Relaxed structures from a DFT study of the aqueous cleavage of the Ga-As bond of Ga(OH)2(H2O)-AsH2 (a cluster model of GaAs) by OH⁻; 2 further explicit waters, hydrolysis

They can include metastable forms and fragments. Learned potentials proposed many of the starting structures.

The reactants' complex (1 As, 1 Ga, 11 H and 6 O atoms, charge -1, singlet), relaxed in B3LYP-D4 in a continuum of water:
19
pbc="F F F"
O 1.463 0.994 0.25
Ga 0.575 0.109 -1.169
O 0.707 -1.721 -0.705
O 0.207 0.575 2.607
As 1.453 0.636 -3.395
O -1.25 0.504 -0.845
O -2.389 0.497 1.548
O 0.518 -2.174 1.981
H 1.61 1.929 0.041
H 1.521 -2.109 -1.059
H -0.741 0.589 2.346
H 0.686 0.791 1.762
H 0.16 0.229 -4.098
H 1.029 2.102 -3.308
H -1.809 0.275 -1.601
H -2.755 -0.386 1.703
H -2.007 0.461 0.622
H 0.422 -1.257 2.319
H 0.599 -2.045 1.001

The products' complex (1 As, 1 Ga, 11 H and 6 O atoms, charge -1, singlet), relaxed in B3LYP-D4 in a continuum of water:
19
pbc="F F F"
O 1.535 -1.539 -1.206
Ga 0.972 -0.077 -0.182
O 0.316 -0.751 1.426
O -0.37 0.795 -1.16
As -0.407 3.061 1.615
O -0.524 -3.252 -1.41
O -2.36 -1.106 -1.242
O 2.452 0.994 0.159
H 1.85 -1.271 -2.082
H -0.582 -1.094 1.306
H -0.635 1.6 -0.685
H -0.494 -3.798 -0.61
H 1.008 3.04 2.183
H -0.765 4.362 2.327
H 0.272 -2.652 -1.34
H -0.961 2.189 2.734
H -1.797 -1.91 -1.284
H -1.701 -0.368 -1.214
H 2.192 1.778 0.666

An intermediate (1 As, 1 Ga, 11 H and 6 O atoms, charge -1, singlet), relaxed in B3LYP-D4 in a continuum of water:
19
pbc="F F F"
O -3.403 0.183 0.01
Ga -1.618 -0.286 0.167
O -1.402 -1.383 1.656
O -0.914 -1.051 -1.338
As -0.311 1.813 0.687
O 1.73 -1.192 -0.987
O 2.152 1.143 -2.044
O 1.398 -1.747 1.581
H -3.551 0.758 -0.755
H -1.719 -0.954 2.465
H 0.083 -1.143 -1.242
H 2.142 -1.906 -1.494
H -0.818 2.641 1.833
H 1.13 1.625 1.054
H 1.992 0.22 -1.637
H -0.22 2.836 -0.409
H 1.349 1.645 -1.841
H 0.427 -1.646 1.693
H 1.551 -1.558 0.602

An intermediate (1 As, 1 Ga, 11 H and 6 O atoms, charge -1, singlet), relaxed in B3LYP-D4 in a continuum of water:
19
pbc="F F F"
O -1.109 -0.662 2.434
Ga -1.198 0.021 0.732
O -2.903 0.225 0.065
O -0.354 -1.253 -0.497
As -0.712 0.441 -3.212
O 2.175 -1.6 0.185
O 2.364 0.794 1.439
O -0.123 1.537 0.757
H -1.726 -1.398 2.559
H -2.85 0.353 -0.897
H -0.401 -0.816 -1.436
H 0.622 -1.412 -0.291
H -2.222 0.598 -2.984
H -0.415 1.736 -2.442
H 2.778 -1.587 -0.574
H 2.336 -0.743 0.664
H 2.38 0.715 2.405
H 1.444 1.115 1.219
H -0.086 1.937 -0.127
